Simulation summary

According to rev-vdW-DF2//r2SCAN+rVV10, the reaction [CHO2]* + HfCp(NMe2)3 → NMe2* + [CHO2]Hf(C5H5)(NMe2)2 (HfCp(NMe2)3 = (cyclopentadienyl)tris(dimethylamido)hafnium) at a full inhibitor layer of HCOOH (bound by HCOOH + OH* → CHO2* + H2O; 4.1 per nm²), less one molecule per cell, on amorphous SiO$_2$ surface with an OH density of 4.1 nm⁻² (surface cell area 1.45 nm²) (remark: not checked against measurements; from a constrained structure, not a true saddle; one patch of a glass that a learned potential made; the slab has a lower form) has a transition-state energy (relative to the separated reactants) of -0.15 eV and an activation barrier (from the adsorbed state) of 0.74 eV.